Calculations on the gas-phase reaction MoO2Br2 + SiF(OSiH3)3 → MoO2BrF + SiBr(OSiH3)3 (second reactant: a molecular model of a fluoride; surface modeled: silica) with transition-state theory with Eckart tunneling on PBE0-D3(BJ)//ωB97X-D3(BJ) (remark: not checked against measurements) yield a log10(k∞/cm³ molecule⁻¹ s⁻¹) at 100 °C of -32.7, a log10(k∞/cm³ molecule⁻¹ s⁻¹) at 200 °C of -29.3, a log10(k∞/cm³ molecule⁻¹ s⁻¹) at 300 °C of -27.1 and a log10(k∞/cm³ molecule⁻¹ s⁻¹) at 400 °C of -25.5.